At the ωB97M-V with measured sublimation enthalpies and rev-vdW-DF2's formation energy of the solid level, the reaction Ru(acac)2(CO)2(g) + Al(C2H5)3(g) → RuAl(s) + 3/2 CHCCCH(g) + 3 C2H4(g) + 6 CO(g) + 7 H2(g) (acac: acetylacetonate) (remark: this method missed its lab check) shows a 298 K reaction enthalpy of 13.18 eV.
At the ωB97M(2) with measured sublimation enthalpies and rev-vdW-DF2's formation energy of the solid level, the reaction MoF5(g) + 13/2 Si2Cl6(g) → MoSi2(s) + 39/4 SiCl4(g) + 5/4 SiF4(g) (remark: the same calculation in ωB97M-V missed its lab check) shows a 298 K reaction enthalpy of -9.77 eV.
At the ωB97M-V with measured sublimation enthalpies and rev-vdW-DF2's formation energy of the solid level, the reaction 5 MoCl5(g) + 3 SiCl4(g) + 37/2 H2(g) → Mo5Si3(s) + 37 HCl(g) (remark: this method missed its lab check) shows a 298 K reaction enthalpy of 0.47 eV.
According to ωB97M-V with measured sublimation enthalpies, the reaction W(C6H6)2(g) + 18 CH3CH(CH3)OH(g) → W(s) + 18 CH3C(CH3)O(g) + 12 CH4(g) (remark: this method missed its lab check) has a 298 K reaction enthalpy of -3.40 eV.
At the ωB97M-V with measured sublimation enthalpies and rev-vdW-DF2's formation energy of the solid level, the reaction 2 Ni(dmap)2(g) + SiH2I2(g) → Ni2Si(s) + 2 Hdmap(g) + 2 CH3N(CH3)CH2C(CH3)O(g) + H2(g) + I2(g) (Hdmap: 1-dimethylamino-2-propanol, dmap: 1-dimethylamino-2-propoxide) (remark: this method missed its lab check) shows a 298 K reaction enthalpy of -0.53 eV.
At the ωB97M(2) with measured sublimation enthalpies level, the reaction 1/2 [NiCl2]2(g) + chd(g) → Ni(s) + C6H6(g) + 2 HCl(g) (chd: 1,3-cyclohexadiene) (remark: the same calculation in ωB97M-V missed its lab check) shows a 298 K reaction enthalpy of -0.62 eV.
At the ωB97M-V with measured sublimation enthalpies level, the reaction Cu(acac)2(g) + 4 AlCl3(g) → Cu(s) + 4 AlCl(g) + 3 C2H2(g) + 4 CO(g) + 8 HCl(g) (acac: acetylacetonate) (remark: this method missed its lab check) shows a 298 K reaction enthalpy of 24.12 eV.
According to ωB97M-V with measured sublimation enthalpies and rev-vdW-DF2's formation energy of the solid, the reaction 5 Al(CH3CH(CH2)CH3)3(g) + Ni(tmeda)Cl2(g) → NiAl3(s) + 2 AlCl(g) + 11 CH3C(CH2)CH3(g) + 6 CH3CCH(g) + C2H2(g) + 2 HCN(g) + 35/2 H2(g) (tmeda: tetramethylethylenediamine) (remark: this method missed its lab check) has a 298 K reaction enthalpy of 29.09 eV.
According to ωB97M-V with measured sublimation enthalpies and rev-vdW-DF2's formation energy of the solid, the reaction Ti(C6H6)2(g) + 1/3 Si3H8(g) → TiSi(s) + 2 C6H6(g) + 4/3 H2(g) (remark: this method missed its lab check) has a 298 K reaction enthalpy of -2.64 eV.
At the ωB97M(2) with measured sublimation enthalpies level, the reaction Co(EtCp)2(g) + 28 N2O(g) → Co(s) + 14 CO2(g) + 9 H2(g) + 28 N2(g) (remark: the same calculation in ωB97M-V missed its lab check) shows a 298 K reaction enthalpy of -81.37 eV.
According to ωB97M(2) with measured sublimation enthalpies and rev-vdW-DF2's formation energy of the solid, the reaction Ni(Me-amd)2(g) + Si2H6(g) → NiSi2(s) + 2 HMe-amd(g) + 2 H2(g) (HMe-amd: N,N'-dimethylacetamidine, Me-amd: N,N'-dimethylacetamidinate) (remark: the same calculation in ωB97M-V missed its lab check) has a 298 K reaction enthalpy of -2.20 eV.
According to CCSD(T) with measured sublimation enthalpies and rev-vdW-DF2's formation energy of the solid, the reaction 1/2 [ScCl3]2(g) + 5/6 Si3H8(g) → ScSi(s) + 3/2 SiCl2(g) + 10/3 H2(g) has a 298 K reaction enthalpy of 3.14 eV.
According to ωB97M-V with measured sublimation enthalpies and rev-vdW-DF2's formation energy of the solid, the overall reaction TiI4(g) + 6 SiH4(g) = TiSi2(s) + 4 SiH3I(g) + 6 H2(g) (remark: this method missed its lab check) has a 298 K reaction enthalpy of -1.48 eV.
According to ωB97M-V with measured sublimation enthalpies, the reaction Ir(hfac)(CO)2(g) + 9/2 CH3CH2OH(g) → Ir(s) + 9/2 CH3CHO(g) + 3/2 C2H2(g) + 4 CO(g) + 1/2 H2(g) + 6 HF(g) (hfac: hexafluoroacetylacetonate) (remark: this method missed its lab check) has a 298 K reaction enthalpy of 5.27 eV.
According to ωB97M-V with measured sublimation enthalpies and rev-vdW-DF2's formation energy of the solid, the reaction Cu(acac)2(g) + 6 Al(CH3)2Cl(g) → CuAl(s) + 2 Al(acac)(CH3)2(g) + 3 Al(CH3)Cl2(g) + 5 CH3(g) (acac: acetylacetonate) (remark: this method missed its lab check) has a 298 K reaction enthalpy of 3.76 eV.
At the ωB97M(2) with measured sublimation enthalpies level, the reaction of MoI4 gas with 4 BH3 gas to form solid molybdenum, 4 BH2I(g) and 2 H2(g) (remark: the same calculation in ωB97M-V missed its lab check) shows a 298 K reaction enthalpy of -2.15 eV.
At the CCSD(T) with measured sublimation enthalpies level, the reaction Rh(cod)Cp(g) + 5/18 (CH3)3CNH2(g) → Rh(s) + cod(g) + 35/18 CH3CCH(g) + 5/18 HCN(g) (cod: 1,5-cyclooctadiene) shows a 298 K reaction enthalpy of 3.44 eV.
According to ωB97M(2) with measured sublimation enthalpies and rev-vdW-DF2's formation energy of the solid, the reaction 13/2 [Al(N(CH3)2)3]2(g) + 12 Ti(CH3)Cl3(g) → Ti3Al(s) + 12 Al(N(CH3)2)2(CH3)(g) + 9 TiCl4(g) + 15 CH3NCH2(g) + 15/2 H2(g) (remark: the same calculation in ωB97M-V missed its lab check) has a 298 K reaction enthalpy of 31.21 eV.
At the ωB97M-V with measured sublimation enthalpies and rev-vdW-DF2's formation energy of the solid level, the reaction Co(CO)3(NO)(g) + 2 SiH3N(CH3)2(g) → CoSi2(s) + HN(CH3)2(g) + HCN(g) + 4 CO(g) + 7/2 H2(g) + NH3(g) (remark: this method missed its lab check) shows a 298 K reaction enthalpy of -1.40 eV.
At the ωB97M-V with measured sublimation enthalpies level, the reaction Pt(acac)2(g) → Pt(s) + 3 C2H2(g) + 4 CO(g) + 4 H2(g) (acac: acetylacetonate) (remark: this method missed its lab check) shows a 298 K reaction enthalpy of 9.09 eV.
At the ωB97M(2) with measured sublimation enthalpies and rev-vdW-DF2's formation energy of the solid level, the reaction TaH3Cp2(g) + 2 SiCl4(g) + 25/6 H2(g) → TaSi2(s) + 10/3 CH3CCH(g) + 8 HCl(g) (remark: the same calculation in ωB97M-V missed its lab check) shows a 298 K reaction enthalpy of 9.88 eV.
According to ωB97M-V with measured sublimation enthalpies and rev-vdW-DF2's formation energy of the solid, the reaction 2 Ni(dmap)2(g) + 7 Al(CH3CH(CH2)CH3)3(g) → Ni2Al3(s) + 4 Al(CH3CH(CH2)CH3)2(dmap)(g) + 13 CH3C(CH2)CH3(g) + 13/2 H2(g) (dmap: 1-dimethylamino-2-propoxide) (remark: this method missed its lab check) has a 298 K reaction enthalpy of -3.05 eV.
At the ωB97M(2) with measured sublimation enthalpies and rev-vdW-DF2's formation energy of the solid level, the reaction Ni(EtCp)2(g) + SiH4(g) → NiSi(s) + 2 cyclo[C(CHCH3)CHCHCHCH](g) + 3 H2(g) (remark: the same calculation in ωB97M-V missed its lab check) shows a 298 K reaction enthalpy of 1.28 eV.
At the ωB97M-V with measured sublimation enthalpies and rev-vdW-DF2's formation energy of the solid level, the reaction 3 MoBr4(g) + SiHCl3(g) + 11/2 H2(g) → Mo3Si(s) + 3/2 Br2(g) + 9 HBr(g) + 3 HCl(g) (remark: this method missed its lab check) shows a 298 K reaction enthalpy of 1.69 eV.